DFT results

According to hybrid DFT (HSE06), a pair made of S at the O position and Ti at the Hf position in monoclinic HfO2 (charge -2, spin 1, on the O site with 3 Hf at a mean 2.08 Å, about C1 symmetry, nucleus: Hf with 6 O at 2.02 to 2.29 Å and 1 S at 2.51 Å, 3.46 Å from the atom with the most spin) (remark: hardly checked against measurements for such a metal; the isotropic part lacks core polarization) has a smallest-magnitude principal value of the ¹⁷⁷Hf hyperfine tensor of 9.13 MHz, a ¹⁷⁷Hf principal hyperfine coupling constant (middle by magnitude) of 9.33 MHz and a ¹⁷⁷Hf A-tensor eigenvalue of largest magnitude of 9.98 MHz.